Simulation summary

ordered Sn$_{0.5}$Ge$_{0.5}$ (Pm) (+3.38% shear strain between [010] and [001]) was studied in GGA-PBEsol, where its average nearest-neighbor distance equals 2.601 Å, its shortest Ge nearest-neighbour distance equals 2.480 Å and its longest Ge–X distance (X = first-shell neighbor) equals 2.668 Å.

Within WC, a 2D sheet of SnBiSbTe$_{4}$ (+1.5% biaxial strain in its plane) is found to have an ionization potential of 5.1 eV.